Task: estimate the r2SCAN with HSE06 band edges result for the point defect Ta_Si in zinc-blende Ge0.5Si0.5 (remark: spin-orbit coupling matters here, and is left out; less sure for a partly filled d or f shell).
Answer: (0/−) defect level above the top of the valence band 0.67 eV and (0/−) defect level below the bottom of the conduction band 0.43 eV

Task: estimate the HSE06 result for interstitial Ar in In4AsP3 (P-43m) (an ordered alloy) (remark: the carriers may be the host's own; a lower state may be missing; a charge may not be stable; this method missed its lab check).
Answer: (2+/0) defect level above the top of the valence band 0.29 eV and (2+/0) defect level below the bottom of the conduction band 0.86 eV

Task: estimate the r2SCAN result for the S_O–O_i pair in monoclinic gallium sesquioxide (most stable geometry for each charge state) (remark: the pair may not be bound; its two charges lie on unlike sites or axes; one charge would lose its carrier to a band; not checked against measurements).
Answer: (0/2−) defect level above the top of the valence band 3.19 eV, pressure dependence of the (0/-2) level above E_V, d(E_T − E_V)/dP 36 meV/GPa and pressure coefficient of the depth of the (0/-2) charge transition level below the conduction band edge 9 meV/GPa

Task: estimate the HSE06 result for the point defect Fe_Si in sinoite (disilicon dinitride oxide) (total magnetic moment 3 μB for q = +1 and 4 μB for q = 0) (remark: the spin is unsure).
Answer: (+/0) defect level above the top of the valence band 0.18 eV and (+/0) defect level below the bottom of the conduction band 6.42 eV